DFT results

At the PBEsol level, CsAuC2 (space group P4_2/mmc) shows a lowest q = 0 optical phonon frequency ν_opt (minus sign if imaginary) of 18.11 cm-1.
At the PET-OMAD-S (machine-learned potential) level, Sc3Pd2Ga4 (space group P-6) shows a lowest q = 0 optical phonon frequency ν_opt (minus sign if imaginary) of 107.5 cm-1.